Computed values

| Formula | Space group | Functional | Remark | Result | experiment |
|---|---|---|---|---|---|
| Mn<sub>5</sub>Zn<sub>6</sub>Ge<sub>3</sub>N<sub>14</sub> | R3 | r2SCAN | - | maximum atomic magnetic moment μ<sub>max</sub> 3.10 μ_B; magnetic polarization J 0.62 T; modulus of the electron spin polarization P(E<sub>F</sub>) 100 %; E(lowest non-FM order) − E(FM) 23 meV per magnetic atom | - |
| ZnSc9N10 | P4/m | r2SCAN | the magnetic order is undecided | maximum atomic magnetic moment μ<sub>max</sub> 0.17 μ_B; magnetic polarization J 0.03 T; modulus of the electron spin polarization P(E<sub>F</sub>) 36 % | - |
| PdBa<sub>2</sub>Cs<sub>6</sub> | P-3m1 | r2SCAN+rVV10 | the magnetic order is undecided | maximum atomic magnetic moment μ<sub>max</sub> 0.07 μ_B; magnetic polarization J 0.01 T; modulus of the electron spin polarization P(E<sub>F</sub>) 7 % | - |
| Fe<sub>3</sub>Si | Pm-3n | revTPSS | - | maximum atomic magnetic moment μ<sub>max</sub> 2.19 μ_B; magnetic polarization J 1.72 T; modulus of the electron spin polarization P(E<sub>F</sub>) 10 %; E(lowest non-FM order) − E(FM) 131 meV per magnetic atom | Fe3Si (D0_3 (AlFe3 type), Fm-3m): ordered moment 2.2 μB (for Fe, 0 K, C site); Fe3Si (Fm-3m): saturation magnetisation 1.24 T |
| Ba<sub>2</sub>TlO<sub>4</sub> | I4/mmm | r2SCAN | the magnetic order is undecided | maximum atomic magnetic moment μ<sub>max</sub> 0.25 μ_B; magnetic polarization J 0.07 T; modulus of the electron spin polarization P(E<sub>F</sub>) 34 %; E(lowest non-FM order) − E(FM) 0.3 meV per magnetic atom | - |
| Nb3V2O6 | R3 | r2SCAN+U | - | maximum atomic magnetic moment μ<sub>max</sub> 2.10 μ_B; magnetic polarization J 0.00 T; E(lowest non-FM order) − E(FM) -168 meV per magnetic atom | - |
| LiPt3O6 | Cmmm | r2SCAN | the magnetic order is undecided | maximum atomic magnetic moment μ<sub>max</sub> 0.18 μ_B; magnetic polarization J 0.06 T; modulus of the electron spin polarization P(E<sub>F</sub>) 53 %; E(lowest non-FM order) − E(FM) 0.6 meV per magnetic atom | - |
| Fe<sub>2</sub>CaBaN<sub>2</sub> | P-4m2 | r2SCAN | - | maximum atomic magnetic moment μ<sub>max</sub> 2.28 μ_B; magnetic polarization J 0.00 T; modulus of the electron spin polarization P(E<sub>F</sub>) 0.00 %; E(lowest non-FM order) − E(FM) -290 meV per magnetic atom | - |
| Ni<sub>2</sub>FeMnB<sub>3</sub> | Pnma | r2SCAN | - | maximum atomic magnetic moment μ<sub>max</sub> 2.98 μ_B; magnetic polarization J 0.00 T; modulus of the electron spin polarization P(E<sub>F</sub>) 0.00 %; E(lowest non-FM order) − E(FM) -12 meV per magnetic atom | - |
| Cd<sub>4</sub>Os<sub>7</sub>Pr<sub>23</sub> | P6<sub>3</sub>mc | r2SCAN | 4f moments left out | maximum atomic magnetic moment μ<sub>max</sub> 0.04 μ_B; magnetic polarization J 0.01 T; modulus of the electron spin polarization P(E<sub>F</sub>) 3 % | - |
| AlCrO<sub>4</sub>H<sub>2</sub> | Pm | r2SCAN+U | - | maximum atomic magnetic moment μ<sub>max</sub> 2.41 μ_B; magnetic polarization J 0.00 T; E(lowest non-FM order) − E(FM) -27 meV per magnetic atom | - |
| TiFeBiBaO<sub>6</sub> | Pmc2<sub>1</sub> | r2SCAN+U | - | maximum atomic magnetic moment μ<sub>max</sub> 3.91 μ_B; magnetic polarization J 0.00 T; E(lowest non-FM order) − E(FM) -70 meV per magnetic atom | - |